Computed values

Task: estimate the r²SCAN result for RbHf3N4 (space group R-3m).
Answer: crystal density 10.26 g/cm^3, cohesion energy 6.49 eV/atom and N(EF) 0.153 per eV per atom

Task: estimate the r²SCAN result for F7HfY (space group P21).
Answer: crystal density 4.82 g/cm^3, energy relative to the most stable decomposition products 14 meV per atom and cohesion energy 6.09 eV/atom

Q: What does optB86b-vdW give for FGaO (space group Pnma)?
A: The crystal density is 5.00 g/cm^3 and the energy relative to the most stable decomposition products is 22 meV per atom.

Q: What does rev-vdW-DF2 give for As4C12F31IN12 (space group P1)?
A: The crystal density is 2.60 g/cm^3 and the energy relative to the most stable decomposition products is 151 meV per atom.

Q: What does r2SCAN+rVV10 give for As7CFIn8S31 (space group P1)?
A: The crystal density is 3.42 g/cm^3, the energy relative to the most stable decomposition products is 118 meV per atom and the cohesion energy is 3.39 eV/atom.

Q: What does r2SCAN+rVV10 give for CoZn3 (space group I4/mmm)?
A: The crystal density is 8.44 g/cm^3, the energy relative to the most stable decomposition products is 32 meV per atom, the cohesion energy is 2.55 eV/atom and the N(EF) is 0.13 per eV per atom.

Task: estimate the r²SCAN result for Ge16MnMoO48Si6 (space group P1).
Answer: crystal density 3.86 g/cm^3, energy relative to the most stable decomposition products 91 meV per atom and cohesion energy 5.32 eV/atom

Q: What does r2SCAN+D4 give for CdF2H6N2 (space group C2/m)?
A: The crystal density is 3.21 g/cm^3 and the energy relative to the most stable decomposition products is -36 meV per atom.

Q: What does r²SCAN give for Al3Yb (space group P63/mmc)?
A: The crystal density is 5.64 g/cm^3, the energy relative to the most stable decomposition products is 9 meV per atom, the cohesion energy is 3.58 eV/atom and the N(EF) is 0.47 per eV per atom.
Measurements on Al3Yb (Pm-3m) find a density of 5.683 g/cm³ (X-ray density).

Task: estimate the r2SCAN+rVV10 result for GeNb2Te4 (space group P21/c).
Answer: crystal density 6.84 g/cm^3 and cohesion energy 4.46 eV/atom

Q: What does r²SCAN give for AcCo2Si2 (space group I4/mmm)?
A: The crystal density is 7.55 g/cm^3, the energy relative to the most stable decomposition products is -49 meV per atom, the cohesion energy is 5.02 eV/atom and the N(EF) is 0.67 per eV per atom.

Task: estimate the r²SCAN result for LiMnS2 (space group C2/m).
Answer: crystal density 3.23 g/cm^3, energy relative to the most stable decomposition products 19 meV per atom, cohesion energy 3.83 eV/atom and N(EF) 0.19 per eV per atom

Q: What does r²SCAN give for C3Nb2Y (space group P-3m1)?
A: The crystal density is 6.86 g/cm^3, the cohesion energy is 7.23 eV/atom and the N(EF) is 0.309 per eV per atom.

Q: What does r²SCAN give for Ba4O10Sn3 (space group I4/mmm)?
A: The crystal density is 6.91 g/cm^3, the energy relative to the most stable decomposition products is 0 meV per atom and the cohesion energy is 5.25 eV/atom.

Q: What does rev-vdW-DF2 give for N-Nb2O5 (space group C2/m)?
A: The crystal density is 4.43 g/cm^3 and the energy relative to the most stable decomposition products is 16 meV per atom.
Measurements on Nb2O5 (phase not stated) find a density of 4.47 g/cm³.

Task: estimate the r²SCAN result for As4BeSi2Zn (space group I-42m).
Answer: crystal density 4.45 g/cm^3, energy relative to the most stable decomposition products 27 meV per atom and cohesion energy 3.52 eV/atom

Q: What does r2SCAN+U give for CrO24Sr7Ta4V4 (space group P2/c)?
A: The crystal density is 6.70 g/cm^3 and the energy relative to the most stable decomposition products is 30 meV per atom.

Task: estimate the r²SCAN result for Ta9Zn (space group Cmmm).
Answer: crystal density 15.92 g/cm^3, cohesion energy 7.29 eV/atom and N(EF) 0.986 per eV per atom

Task: estimate the r2SCAN+D4 result for LiS6Ta2 (space group P-31m).
Answer: crystal density 5.17 g/cm^3, energy relative to the most stable decomposition products 115 meV per atom and N(EF) 0.58 per eV per atom

Q: What does r2SCAN+rVV10 give for Cu2Te3I2 (space group R-3m)?
A: The crystal density is 5.88 g/cm^3, the energy relative to the most stable decomposition products is 73 meV per atom and the cohesion energy is 2.74 eV/atom.

Task: estimate the r²SCAN result for Ga3Zr5 (space group P63/mcm).
Answer: crystal density 6.76 g/cm^3, energy relative to the most stable decomposition products 4 meV per atom, cohesion energy 5.20 eV/atom and N(EF) 0.63 per eV per atom

Task: estimate the r²SCAN result for Ga2Hf6Rh (space group P-62m).
Answer: crystal density 12.35 g/cm^3, energy relative to the most stable decomposition products 23 meV per atom, cohesion energy 5.98 eV/atom and N(EF) 0.97 per eV per atom

Q: What does r²SCAN give for AgB8Hf2In5O24 (space group P63/m)?
A: The crystal density is 5.80 g/cm^3, the energy relative to the most stable decomposition products is 22 meV per atom and the cohesion energy is 6.10 eV/atom.

Q: What does r2SCAN+rVV10 give for AgBe2AlTe4 (space group I-42m)?
A: The crystal density is 5.26 g/cm^3 and the cohesion energy is 3.48 eV/atom.